amorphous SiO₂ with 4.1 OH groups/nm², C atom (in C2H4O; bonded to H, O and C, and to O of the surface) of reacted MeCHO (inserted into a surface Si-O bond), coverage 0.69 per nm²; PBEsol ΔSCF on r²SCAN+rVV10 geometries (remark: not checked against measurements; one small patch, and a learned potential made the glass; the surface is metastable, as it has a lower form; other products may be lower); core-level C 1s binding-energy shift (relative to C bonded to H, O and C in gaseous MeCHO) -0.01 eV
amorphous HfO₂ with 6.7 OH groups/nm², C atom (bonded to 3 H and C) of intact adsorbed SiMe3(OEt), coverage 0.84 per nm²; PBEsol ΔSCF on r²SCAN+rVV10 geometries (remark: not checked against measurements; one small patch, and a learned potential made the glass); core-level C 1s binding-energy shift (relative to C bonded to 3 H and C in gaseous SiMe3(OEt)) -0.88 eV
dimerized (100) surface of Si₀.₅Ge₀.₅ with (2×1) periodicity and one hydrogen atom adsorbed on each dimer atom, C atom (in C3H9Si; bonded to 3 H and Si; one of 3 alike) of the adsorbed product of the step Si-H* + SiMe3(NMe2) → Si-SiMe3* + HNMe2, coverage 0.82 per nm²; r²SCAN ΔSCF on r²SCAN+rVV10 geometries (remark: not checked against measurements; one random arrangement of the alloy; the product may have lower forms); C 1s core-level shift relative to C bonded to 3 H and one Si in gas-phase SiMe3(NMe2) -0.96 eV; initial-state C 1s CLS (ref.: C bonded to 3 H and Si in gas-phase DMATMS) 0.55 eV; final-state contribution to the C 1s core-level shift relative to C bonded to 3 H and Si in gas-phase SiMe3(NMe2) -1.51 eV
clean Ir(111), C atom (bonded to H, N and C, and to Ir of the surface; one of 2 alike) of intact adsorbed pyridine, coverage 0.98 per nm²; r²SCAN ΔSCF on r²SCAN+rVV10 geometries (remark: not checked against measurements); core-level C 1s binding-energy shift (relative to C bonded to H, N and C in gaseous pyridine, after adding the adsorbate-free surface's work function) -0.93 eV; initial-state part of the C 1s shift (relative to C bonded to H, N and C in gaseous pyridine, after adding the adsorbate-free surface's work function) 2.04 eV; final-state (screening) part of the C 1s shift (relative to C bonded to H, N and C in gaseous pyridine, after adding the adsorbate-free surface's work function) -2.97 eV
clean Ru(0001), C atom (bonded to 3 C and Ru; one of 3 alike) of intact adsorbed (2,4-dimethylpentadienyl)(ethylcyclopentadienyl)ruthenium, coverage 0.99 per nm²; PBEsol ΔSCF on r²SCAN+rVV10 geometries (remark: not checked against measurements; partly dissociated, with a bond stretched by over 18%); core-level C 1s binding-energy shift (relative to C bonded to 3 C and Ru in gaseous Ru(EtCp)(dmpd), 1.43, 1.43, 1.50 and 2.15 Å from its heavy neighbours, after adding the adsorbate-free surface's work function) -0.23 eV
clean Mo(110), C atom (bonded to H, O and 2 C) of intact adsorbed iPrOH, coverage 0.89 per nm²; r²SCAN ΔSCF on r²SCAN+rVV10 geometries (remark: not checked against measurements); core-level C 1s binding-energy shift (relative to C bonded to H, O and 2 C in gaseous iPrOH, after adding the adsorbate-free surface's work function) -0.79 eV; initial-state part of the C 1s shift (relative to C bonded to H, O and 2 C in gaseous iPrOH, after adding the adsorbate-free surface's work function) 1.90 eV; final-state (screening) part of the C 1s shift (relative to C bonded to H, O and 2 C in gaseous iPrOH, after adding the adsorbate-free surface's work function) -2.69 eV
bare NiAl(110), C atom (bonded to O and Co, and to Ni of the surface; one of 2 alike) of intact adsorbed CoCp(CO)2, coverage 1.08 per nm²; RPBE ΔSCF on r²SCAN+rVV10 geometries (remark: not checked against measurements); C 1s binding energy shift vs. C bound to O and Co in gaseous CpCo(CO)2 (adsorbate-free surface's work function added) -2.30 eV
hydroxylated α-Al2O3(0001), with 15.3 bridging OH per nm², C atom (in C2H6Si; bonded to 3 H and Si; one of 2 alike) of the adsorbed product of the step O-H* + O-SiMe2(NMe2)* → (O)2SiMe2* + HNMe2 (earlier: SiMe2(NMe2)2 binds at O-H and loses NMe2 as HNMe2), coverage 0.73 per nm²; PBEsol ΔSCF on r²SCAN+rVV10 geometries (remark: not checked against measurements; the product may have lower forms); ΔEb(C 1s) vs. C bound to 3 H and one Si in gaseous (CH3)2Si[N(CH3)2]2 -1.46 eV
bare TiN(100), C atom (in C8H10O2Ru; bonded to O and Ru; C-O 1.19 Å, C-Ru 1.80 Å) of the adsorbed product of the step Ru(dmbd)(CO)3 → Ru(dmbd)(CO)2* + CO* (dmbd = 2,3-dimethylbutadiene), coverage 0.86 per nm²; RPBE ΔSCF on r²SCAN+rVV10 geometries (remark: not checked against measurements; the product may have lower forms); C 1s core-level shift (work function of the adsorbate-free surface added) with respect to C bound to O and Ru in gaseous Ru(dmbd)(CO)₃ -3.91 eV
bare Si(100), with buckled dimers (p(2×2)), C atom (bonded to 3 C and N) of intact adsorbed tBuNH2, coverage 0.85 per nm²; HSE06 ΔSCF on r²SCAN+rVV10 geometries (remark: not checked against measurements); core-level C 1s binding-energy shift (relative to C bonded to N and 3 C in gaseous tBuNH2) 0.55 eV
SiO₂/4H-SiC (polar faces), C atom (bonded to 3 Si at 1.78 to 1.79 Å; 0.0 Å from the defect's centre; 0.8 Å into the 4H-SiC from the interface at the C face (000-1) of 4H-SiC) at a C dangling bond (backed by three Si) (charge -1; 0.8 Å into the 4H-SiC from the interface at the C face (000-1) of 4H-SiC) in a stack; r²SCAN ΔSCF on HSE06 geometries (remark: atoms' shifts narrowly missed their lab check; one small model of the interface); C 1s core-level shift relative to the same atom in the defect-free structure -2.39 eV
bare W(110), C atom (bonded to 3 H and C) of intact adsorbed BuOH, coverage 0.88 per nm²; PBEsol ΔSCF on r²SCAN+rVV10 geometries (remark: not checked against measurements; the hole is probably overscreened in this small cell); core-level C 1s binding-energy shift (relative to C bonded to 3 H and C in gaseous BuOH, after adding the adsorbate-free surface's work function) -0.81 eV
NH₂/NH-terminated β-Si₃N₄(0001) with 6.0 NH₂ nm⁻² and 6.0 NH nm⁻², C atom (in C4H8O; bonded to H, O and C, and to N of the surface) of reacted butanal (turned into C4H10NO (with NH2 from the slab, on Si)), coverage 0.67 per nm²; PBEsol ΔSCF on r²SCAN+rVV10 geometries (remark: not checked against measurements; other products may be lower); core-level C 1s binding-energy shift (relative to C bonded to H, O and C in gaseous butanal) -2.17 eV
clean RuAl(110) slab, C atom (bonded to H and 2 C, and to Ru of the surface; one of 2 alike) of intact adsorbed thiophene, coverage 1.00 per nm²; PBEsol ΔSCF on r²SCAN+rVV10 geometries (remark: not checked against measurements; at best metastable, as a reacted form is lower); core-level C 1s binding-energy shift (relative to C bonded to H and 2 C in gaseous thiophene, after adding the adsorbate-free surface's work function) -1.44 eV
clean AlN(101̄0) slab, C atom (bonded to H and 2 C; C-C 1.38 to 1.39 Å; one of 2 alike) of intact adsorbed pyridine, coverage 1.08 per nm²; PBEsol ΔSCF on r²SCAN+rVV10 geometries (remark: not checked against measurements; less sure, as electrons probably drifted into a level that the hole pulls down); core-level C 1s binding-energy shift (relative to C bonded to H and 2 C in gaseous pyridine, 1.39 and 1.39 Å from its heavy neighbours) 0.12 eV